First-principles data

MgZnSnO4 in Imma, neutral Mg-on-Sn antisite, 28-atom cell | HSE06 | theoretical largest spacing between adjacent energy levels near the Fermi level 2.448 eV | theoretical gap between the highest occupied and lowest unoccupied levels 0.000 eV | total magnetic moment per cell 1.999 Bohr magnetons | highest spin moment of any atom 0.423 Bohr magnetons
Br2 Cl2 Hf1 in P2/c, No. 13 | rev-vdW-DF2 | theoretical bandgap 3.26 eV
Rh3 Ti5 in P4/mmm, No. 123, substitutional Hf impurity at the Ti site (site 1 of 3), 1/20 substitution | r2SCAN | substitution energy 0.06 eV
Cl1 Sb1 Se1 in P2$_{1}$/m, No. 11, ultrathin sheet, N = 2 layers | PBEsol+D3(BJ) | effective mass of electrons 0.25 m_0
Hf5VC2N4 in P3m1, neutral N-on-C antisite (next to 3 Hf and 3 V), 48-atom cell | r2SCAN (remark: doubtful) | spin polarization near the Fermi level -0.22 % | total magnetic moment per cell 1.141 Bohr magnetons | highest spin moment of any atom 1.457 Bohr magnetons
S8 Sn3 Zr1 in P2/m, No. 10 | rev-vdW-DF2 | direction-averaged hole mass m$_{h}$ (harmonic mean) 0.467 m_0
Mg1 Mo1 Zr2 in P4/mmm, No. 123, neutral H interstitial, vs. pure elements, 32 atoms/cell | HSE06 (remark: doubtful: it includes the strain energy of another functional's geometry) | formation energy E$_{f}$ -0.58 eV
Au1 Ba2 Zn3 in Fmmm, No. 69, substitutional Ga impurity at the Au site, 1/4 substitution | r2SCAN (remark: doubtful) | substitution energy 0.55 eV